Computed values

1. α-cristobalite SiO2(101) with 4.9 single silanols per nm², reaction O-SiHCl2* + NH3 → O-SiCl2(NH2)* + H2 (co-reactant's ligand exchange; following O-H* + SiHCl3 → O-SiHCl2* + HCl; the grafted Si is bonded to one O of the surface), 1.63 nm² cell: r2SCAN+rVV10 slab HOMO energy vs. vacuum after reaction (any gas-phase product removed) -7.66 eV, slab LUMO energy relative to vacuum after the reaction step (any gaseous product removed) -1.40 eV, net change over the step in the simulation cell's out-of-plane dipole (positive outwards, initial surface to final surface, any gas-phase product removed) 0.03 e Å